1. ZrPt8 intermetallic (space group No. 139), (301) slab: DFT-r2SCAN WF 5.2 eV
2. MnCu2Ag (space group Fm-3m): DFT-r2SCAN shear modulus of elasticity 33 GPa, modulus of elasticity 91 GPa
3. scandium aluminum selenide (ScAlSe3) (space group No. 40): r²SCAN+rVV10 density ρ 3.89 g/cm³, decomposition energy ΔE_d (compound minus competing phases) 25 meV atom⁻¹, cohesive energy (E_coh) 4.68 eV/atom
4. Ti5Fe3 intermetallic (space group No. 71): DFT-r2SCAN E_form -0.1 eV/atom
5. Sm2Mn2Fe15 intermetallic (space group No. 166): PBEsol+DMFT at 600 K with a fixed double counting (remark: 4f levels left out; 4f moments left out) magnetic-ion character at the poorer band edge in DMFT, set to 0 if gapless or if a wide band determines the gap 0.00 %, mean long-time local moment on manganese in dynamical mean-field theory 3.28 Bohr magnetons
6. Cs2AgNbTe4 (space group Fddd): r²SCAN+rVV10 density ρ 5.06 g/cm³, decomposition energy ΔE_d (compound minus competing phases) -17 meV atom⁻¹, cohesive energy (E_coh) 3.51 eV/atom
7. tantalum cobalt boride (TaCo2B2) (space group No. 139): DFT-r2SCAN E_form -0.5 eV/atom
8. Ag2MgGeTe4 (space group No. 82): DFT-HSE06 calculated VBM–CBM gap 1.1 eV